Within rev-vdW-DF2, breakdown of Pt(CH₃)(CO) already adsorbed on platinum (111) into Pt(CH₃)* and CO* is found to have a length of the breaking Pt-C bond in the transition state of 2.62 Å, a rigid-slab imaginary frequency at the first-order saddle point, given as a positive number of 121 1/cm, a Q_ads^TS (Bader, net) of 0.03 e and a zero-point vibrational energy correction to the forward reaction barrier of -0.02 eV.
Within rev-vdW-DF2, the reaction Pt(cyclo[CCHCHCHCH])* → Pt* + cyclo[CCHCHCHCH]* on Si-terminated PtSi(011) (axes b < a < c) (remark: the saddle has no imaginary mode on a rigid slab) is found to have a length of the breaking Pt-C bond in the transition state of 2.79 Å, a Q_ads^TS (Bader, net) of -1.88 e and a zero-point vibrational energy correction to the forward reaction barrier of -0.02 eV.